Simulation summary

[HSE06 on r2SCAN geometries] amorphous Ga-Zn oxide (Ga:Zn = 2:1), Ga atom (bonded to 4 O; 3.41 Å from the defect) at an O vacancy holding one H (charge +1; as H on metal; the missing O was bonded to 2 Ga and 1 Zn; nearest metals Ga at 1.8 Å, Zn at 2.1 Å, Ga at 2.7 Å, Ga at 3.6 Å and Ga at 3.6 Å) (remark: such values missed their lab check; a learned potential made the glass): ⁷¹Ga NMR quadrupolar coupling parameter C_Q = -11.8 MHz
[transition-state theory on rev-vdW-DF2//r2SCAN+rVV10] hydroxylated α-cristobalite SiO2(101) (single silanols, 4.9 OH/nm²), reaction Mg-O-H* + SiCl4 → Mg-O-SiCl3* + HCl (next cycle's ligand exchange; following O-H* + MgCp2 → O-Mg(C5H5)* + CpH and then O-Mg(C5H5)* + H2O → O-Mg(OH)* + CpH; the grafted Mg is bonded to two O and one OH of the surface), 1.63 nm² cell (remark: r2SCAN+rVV10 missed its lab check on barriers; a higher saddle may lie on the way; the products lie above the transition state; the starting surface has a lower form; this method's largest rise lies between other states): log₁₀ of the barrier-crossing rate constant (s⁻¹) from an intermediate at 100 °C = 9.6, log₁₀ of the barrier-crossing rate constant (s⁻¹) from an intermediate at 200 °C = 10.1, log₁₀ of the barrier-crossing rate constant (s⁻¹) from an intermediate at 300 °C = 10.4, log₁₀ of the barrier-crossing rate constant (s⁻¹) from an intermediate at 400 °C = 10.7
[LC-ωPBE-D3(BJ)/SMD//B3LYP-D4] aqueous-phase scission of the germanium–silicon bond in GeH(SiH3)2-SiH3 (a molecular model for SiGe) by the NH2O⁻ ion, 3 further explicit waters, etchant at 1 mol/L, direct path with no adduct (remark: this method missed its lab check; ωB97M-V's barriers for Ge and SiGe are far above those from measured etch rates): free energy of activation ΔG_act (25 °C, max. rise from reactants or any prior minimum) = 147.6 kJ mol⁻¹, per-bond log10 TST rate (rate in s⁻¹) for 1 M etchant at T = 25 °C = -13.1
[r²SCAN] Mo3Al8 in C2/m, No. 12, complex formed by the nitrogen interstitial and a molybdenum vacancy defect, vacancy on the 4i Mo site, cell with β = 101°: relaxation volume V_rel calculated with a supercell of 220 lattice sites = 0.9 Å^3, minimum interatomic distance between the defect atom and Al = 1.90 Å, separation between the N defect and the vacancy center = 1.74 Å
[DD-PBE0 on HSE06 geometries] rutile tin dioxide, cadmium at the tin position, charge +1, spin 3/2, about C1 symmetry, nucleus: Sn with 6 O at 1.99 to 2.11 Å, 2.11 Å from the atom with the most spin (remark: the isotropic part lacks core polarization): Fermi contact term of the ¹¹⁹Sn hyperfine interaction = 51.4 MHz, axial component b of the tin-119 hyperfine tensor (A∥ = A_iso + 2b) = 1.68 MHz
[RPBE//rev-vdW-DF2] loss of one H atom from adsorbed CH3CCH to the Co/Si-terminated CoSi2(110) surface, leaving CH2CCH* and H* (remark: not checked against measurements): ΔE_r (each adsorbed species calculated separately) = 0.72 eV
[r²SCAN] BAs in F-43m, under a constant hydrostatic pressure of 4 GPa, in tension along [100], other stresses relaxed, stress and strain counted from the hydrostatic state: separation of the boron–arsenic neighbours most extended by the load at 12.5% applied tensile strain = 2.122 Å, separation of the boron–arsenic neighbours most extended by the load at 15% applied tensile strain = 2.139 Å, separation of the boron–arsenic neighbours most extended by the load at 17.5% applied tensile strain = 2.157 Å, separation of the boron–arsenic neighbours most extended by the load at 20% applied tensile strain = 2.176 Å, separation of the boron–arsenic neighbours most extended by the load at 22.5% applied tensile strain = 2.196 Å, separation of the boron–arsenic neighbours most extended by the load at 25% applied tensile strain = 2.216 Å
[DD-r2SCAN] wurtzite GaN in P63mc, Mg on Ga's site next to a vacancy of Ga, net spin 2 μB at charge -2 and 1 μB at charge -3 (remark: the pair isn't bound at some charges; such values missed their lab check): emission bandwidth at 0 K for hole capture by a center of charge -3 = 0.39 eV
[rev-vdW-DF2//r2SCAN+rVV10] clean MgO(100), ligand transfer O* + BBr3 → O-BBr2* + Br*, which hands Br to a top Mg atom (originally bonded to 5 O), 1.41 nm² cell (remark: not checked against measurements; the ligand ends on another atom; the saddle may be that of another motion): energy barrier from the adsorbed state = 0.73 eV, energy of the transition state relative to the isolated reactants = -1.35 eV, barrier height for the reverse reaction = 0.06 eV
[rev-vdW-DF2//r2SCAN+rVV10] amorphous Si3N4 with 4.3 F and 4.3 NH per nm², etch step (*N)SiF3 + CHF3(g) → *N(CHF2) + SiF4(g) (CHF3 breaking the last Si-N back bond; once the site has reacted with 2 HF), at the Si that starts bonded to F at 1.57, F at 1.58, F at 1.58 and N at 1.67 Å, whose 1.67 Å bond breaks, 1.16 nm² cell (remark: not checked against measurements; one patch of a glass that a learned potential made; one site of one small amorphous model; the surface is metastable, as it has a lower form): E_ads = E(surface + reactant) − E(surface) − E(reactant) = -0.37 eV
[r²SCAN] ZrC in Fm-3m, Y on Zr's site: Y Bader charge = 1.76 e, local magnetic moment on Y = 0 Bohr magnetons, defect relaxation volume = 5.1 Å^3, nearest Y–C separation = 2.43 Å
[LAK on r2SCAN geometries] amorphous In-Ga-Zn oxide (In:Ga:Zn = 5:1:6), metal atom (of those within 4 Å) whose 1s level changes most at an O vacancy (charge +2) (remark: such values missed their lab check; a learned potential made the glass; some sites include a lasting rearrangement of the glass): ⁶⁷Zn nuclear quadrupole coupling constant C_Q (mean absolute value, 14 sites with Zn in that position) = 37.7 MHz, ⁶⁷Zn NMR quadrupolar coupling magnitude abs(C_Q), lowest of 14 Zn sites = 15.8 MHz, maximum magnitude of the ⁶⁷Zn quadrupolar coupling constant C_Q over 14 sites where that atom is Zn = 58.4 MHz, 1σ scatter of absolute ⁶⁷Zn C_Q values over 14 sites occupied by Zn = 16.4 MHz, site-averaged ⁶⁷Zn quadrupolar coupling magnitude abs(C_Q) over 5 sites bonded to 3 O = 54.1 MHz, site-averaged ⁶⁷Zn quadrupolar coupling magnitude abs(C_Q) over 8 sites bonded to 4 O = 30.1 MHz
[LAK on r2SCAN geometries] amorphous In-Ga mixed oxide with a molar In-to-Ga ratio of 1:1, O atom (neighbours Ga at 1.88 Å (which has 4 O), In at 2.08 Å (4 O), In at 2.13 Å (4 O); 2.35 Å from the defect) at an O vacancy (charge 0; the missing O was bonded to 3 In and 1 Ga; nearest metals In at 1.6 Å, In at 2.0 Å, Ga at 2.4 Å, In at 2.4 Å and In at 3.7 Å) (remark: such values missed their lab check; a learned potential made the glass): ¹⁷O NMR quadrupolar coupling parameter C_Q = 5.40 MHz, η_Q = 0.22
[r2SCAN+rVV10] vacuum-separated HfO2 (111) slab containing 5 cation planes and constructed from the cubic structure (space group Fm-3m), with 4 H2O taken up on each face per 44 Å² cell (remark: not checked against measurements; the film left that phase as it relaxed, and what it became depends on the search): slab energy in excess of the bulk crystal and free H2O at 0 K, divided by the total area of both surfaces = -0.565 J m-2, E_rel w.r.t. monoclinic P21/c bulk and H2O(g) at 0 K = 48.0 meV per cation
[HSE06 on r2SCAN geometries] a-In–Ga–Zn–O with cation ratio In:Ga:Zn = 1:1:2, O atom (bonded to 1 Ga and 2 Zn; 3.35 Å from the defect) at interstitial H (charge -1; as a hydroxyl; nearest metals Ga at 2.3 Å, Ga at 2.4 Å, In at 2.8 Å, In at 2.8 Å and Zn at 2.9 Å) (remark: such values missed their lab check; a learned potential made the glass; it may ionize in a larger cell; metals trap two of the electrons, and in HSE06 such forms are almost never as stable as charge +1; includes a lasting rearrangement of the glass): ¹⁷O NMR quadrupolar coupling parameter C_Q = 4.77 MHz
[r²SCAN] amorphous Ga2O3, O atom (bonded to 3 Ga; 2.56 Å from the defect) at an O vacancy holding one H (charge -1; as H on metal; the missing O was bonded to 3 Ga; nearest metals Ga at 1.9 Å, Ga at 1.9 Å, Ga at 2.0 Å, Ga at 2.6 Å and Ga at 3.2 Å) (remark: not checked against measurements; a learned potential made the glass; metals trap two of the electrons; without the cell's charged background, about 0.2 eV higher per unit of positive charge; with the core hole its sign may differ): initial-state contribution to the O 1s binding energy shift from the average over O atoms in the defect-free film = 0.77 eV, ΔE_B(O 1s, initial state) with respect to the same site in the defect-free cell = 0.38 eV
[RPBE//r2SCAN+rVV10] MgCl2 (10-14) surface, ligand transfer Cl* + HI → I* + HCl, which hands I to a top Mg atom (originally bonded to 5 Cl), 1.56 nm² cell (remark: not checked against measurements; includes a rearrangement after desorption): energy to desorb the gaseous product = -0.42 eV
[B3LYP-D4/C-PCM] first transition state in the aqueous oxidation of the Si-Si bond of SiF2-Si on an edge of a ten-atom cage cut from silicon and capped with H, as on a (100) face (a cluster model of silicon) by H2O2 with F⁻, 3 further explicit waters, etchant at 1 mol/L, its parts already together, multistep oxidation; at this point: Si-F forms: distance between the central Si and the leaving Si = 2.343 Å, magnitude of the imaginary vibrational frequency = 103 cm^-1, Si···F distance for the bond being formed = 2.398 Å, ∠(forming bond, bond to LG) = 82 deg
[ωB97X-D3(BJ)] reactant complex of the gas-phase protolysis TaH3Cp2 + HCOOH → TaH3(HCOO)Cp + CpH, singlet: H-C bond distance (bond that forms during the reaction) = 2.89 Å, Mayer bond order (MBO) of the H–C bond created during the reaction = 0.00
[HSE06 on r2SCAN geometries] a-In–Ga–Zn–O with cation ratio In:Ga:Zn = 1:3:6, Ga atom (bonded to 4 O; 2.56 Å from the defect) at interstitial H (charge +1; as a hydroxyl; nearest metals Zn at 2.3 Å, Ga at 2.5 Å, Ga at 2.6 Å, Zn at 2.7 Å and Ga at 3.1 Å) (remark: such values missed their lab check; a learned potential made the glass): ⁷¹Ga NMR quadrupolar coupling parameter C_Q = -9.9 MHz
[a mean-field microkinetic model on r2SCAN+rVV10//rev-vdW-DF2 (worse than guessing on published processes)] PtF6/SiH4 thermal ALD process for Pt on Pt(111), doses: 10 Pa for 2 s then 100 Pa for 10 s, with 5 s purges (remark: this model missed its lab check; some by-products' volatility is assumed; saturation is unsure, as dense layers rebuild the surface; near this end, the outcome rests on a by-product's vapour pressure, which is very unsure; near this end, a gap in growth may be false, as a full layer can jam in the model; near this end, the cycles swing, perhaps falsely, and their mean is taken): lowest deposition temperature within the ALD window, scanned from 50 to 400 °C = 225 °C
[PBEsol on HSE06 geometries] sapphire (aluminum oxide), sodium at the aluminum position, charge +1, spin 3/2, about C3 symmetry, nucleus: Al with 6 O at 1.81 to 2.03 Å, 1.88 Å from the atom with the most spin, mean of 3 alike (remark: the ground state is unsure; the isotropic part lacks core polarization): a_iso(²⁷Al) = -6.22 MHz, ²⁷Al anisotropic hyperfine constant b (A∥ = a + 2b) = 0.20 MHz
[r2SCAN+rVV10] fluorinated anatase TiO2(101) slab with F densities of 5.2 nm⁻² (terminal) and 5.2 nm⁻² (bridging), O atom (bonded to H and C; donating an H bond to F) of intact adsorbed acetic acid, coverage 0.86 per nm²: d_O-H = 0.98 Å, d_O-C = 1.31 Å, donated H-bond length (H···F) = 1.67 Å, height above the topmost non-hydrogen atom of the adsorbate-free surface = 1.9 Å
[TASK] near-interface Ga dangling bond (3 × N back bonds) with OH added, SiO2 on polar Al0.25Ga0.75N faces, 0.6 Å into the Al0.25Ga0.75N from interface 1, the metal face, (0001), of Al0.25Ga0.75N against SiO2 (remark: one site in one model; shallow levels aren't counted; a lower structure may be missing; the passivant also bonds to other atoms): equilibrium defect charge state across the full band gap of Al0.25Ga0.75N = 0.00 e
[LAK on r2SCAN geometries] amorphous In-Ga mixed oxide with a molar In-to-Ga ratio of 1:5, Ga atom (bonded to 4 O; 3.75 Å from the defect) at interstitial H (charge -1; as H on metal; nearest metals Ga at 1.6 Å, Ga at 2.9 Å, In at 3.4 Å, In at 3.4 Å and Ga at 3.5 Å) (remark: such values missed their lab check; a learned potential made the glass; usually not the lowest form at this charge): ⁷¹Ga NMR quadrupolar coupling parameter C_Q = -14.8 MHz
[r²SCAN] HZO (HfZrO4) in Pc, No. 7, complex formed by carbon at the oxygen position and tantalum at the hafnium position, polar orthorhombic phase, Hf and Zr in alternate (001) planes, charge -3, at a 4-fold site of O, C1 symmetry, local vibrational mode: the only one (remark: its lab check passed, but had no case like this): harmonic wavenumber ν̃ = 853 cm^-1, harmonic LVM frequency (defect carbon as ¹³C instead of ¹²C) = 826 cm^-1
[LAK on r2SCAN geometries] a-In–Ga–Zn–O with cation ratio In:Ga:Zn = 1:3:2, In atom (with a share of the trapped electrons; neighbours O at 2.12, 2.15, 2.21 and 2.23 Å; nearest metal In at 2.74 Å; 3.24 Å from the defect) at interstitial H (charge -1; as a hydroxyl; nearest metals Ga at 2.3 Å, Zn at 2.5 Å, Zn at 3.0 Å, In at 3.2 Å and Zn at 3.4 Å) (remark: such values missed their lab check, which had only other elements; a learned potential made the glass; metals trap two of the electrons, and in HSE06 such forms are almost never as stable as charge +1; the sign means little, as η is near 1): C_Q(¹¹⁵In) = -127 MHz, η_Q = 0.80
[r2SCAN+rVV10] In2SeTe2 quintuple layer of α-In2Se3 type (Te-In-Te-In-Se from the top), relaxed from a polar start, fourfold metal below and sixfold above (remark: another form is lower than the polar one): lattice constant a = 4.216 Å
[r2SCAN+rVV10] zinc and titanium co-doped AlN, hexagonal BN-like polymorph with planarity enforced, 8.33% and 8.33% of cation sites respectively, clamped to the wurtzite phase's (0001) plane at -3% biaxial strain, one quasi-random Al40Zn4Ti4N48 cell: mean Bader charge on Al atoms = 2.52 e, mean Bader charge on Zn atoms = 1.09 e, mean Bader charge on Ti atoms = 2.04 e, mean Bader charge on N atoms = -2.36 e
[r²SCAN] RuAl in Pm-3m, C-N pair (interstitial C and interstitial N), CsCl type structure, 108-site supercell, 4.21 Å apart, sharing 1 host neighbour, C beside 2 Al and 4 Ru, N beside 2 Al and 4 Ru: change in total relaxation volume on association of the two defects = 0.1 Å^3, largest displacement among the host lattice atoms = 0.43 Å, C Bader charge = -1.55 e, nearest C–Al separation = 1.92 Å, N Bader charge = -1.71 e, nearest N–Al separation = 1.82 Å
[r2SCAN on HSE06 geometries] bixbyite In2O3 in Ia-3, Bi on In's site, charge +1, spin 1/2, on the In site with 6 O at a mean 2.19 Å, about C2 symmetry, nucleus: O with 1 Bi at 2.17 Å and 3 In at 2.21 to 2.26 Å, 2.17 Å from the atom with the most spin, mean of 2 alike (remark: in a test radical the isotropic part was over 25% off the all-electron value): ¹⁷O Fermi contact term = -64.5 MHz, ¹⁷O anisotropic hfi parameter (A∥ − a)/2 = -21.7 MHz
[HISS] C dangling bond (backed by three Si, a C adatom over a second-layer C) with B in place of the C near the interface of SiO2 on the polar faces of 4H-SiC, 0.4 Å into the amorphous SiO2 from interface 1, the Si face, (0001), of 4H-SiC against SiO2 (remark: one site in one model; one charge is only metastable; the same calculation in HSE06 missed its lab check): (0/-1) charge transition level above the VBM of 4H-SiC = 4.35 eV